We ran r2SCAN+rVV10 on wurtzite AlN with Zn on 12.5% of the cation sites and compensating vacancies on 4.17% of the N sites (stress-free, one quasi-random Al42Zn6N46 cell) and found that its Bader charge of Al (average) is 2.50 e, its Bader charge of Zn (average) is 1.01 e and its Bader charge of N (average) is -2.41 e.
When wurtzite-structure AlN containing 16.7 at.% zinc and 16.7 at.% zirconium relative to total cations (σ = 0, single SQS configuration, Al32Zn8Zr8N48) is calculated with r2SCAN+rVV10, the Bader charge of Al (average) is 2.50 e, the Bader charge of Zn (average) is 1.09 e, the Bader charge of Zr (average) is 2.29 e and the Bader charge of N (average) is -2.23 e.